Computed values

Crystal, Symmetry, Case, Theory, "Shortest Hf–S separation, defect charge 0 [Å]", "Δr(Hf) from the lattice site, q = 0 [Å]", "Shortest Hf–S separation, defect charge -1 [Å]", "Δr(Hf) from the lattice site, q = -1 [Å]", "Shortest Hf–S separation, defect charge -2 [Å]", "Δr(Hf) from the lattice site, q = -2 [Å]"
2H-molybdenum(IV) sulfide, P6_3/mmc, substitutional Hf impurity at the Mo site (HfMo), HSE06, 2.47, 0.01, 2.47, 0.01, 2.48, 0.00